Simulation summary

The recoil ejection of WO from the surface of bare (001)-oriented monoclinic WO3 surface (kick along the outward normal to the group WO as a whole, which has 5 W-O bonds to the surface and whose W lies 1.65 Å below the highest atom, 1.08 nm² cell at 0 K) was studied in DFT-r2SCAN, where its average W-O bond length to the surface before the kick equals 2.02 Å, its W-O bond distance internal to the group, pre-kick equals 1.69 Å, its pre-recoil total Bader charge of the fragment equals 2.07 e, its pre-kick Bader charge of the kicked W equals 2.75 e and its mean Bader charge on the bonded O neighbors before the kick equals -0.96 e.